First-principles data

formula & symmetry & theory & HSE06 rms displacement of Mg along one axis at 298 K [Å] & Mg phonon band center from HSE06 [cm-1] \\
\hline
Mg$_{3}$Fe$_{2}$O$_{7}$ & No. 36 & harmonic phonons in HSE06 (with PBEsol+U's Born charges) & 0.083 & 298 \\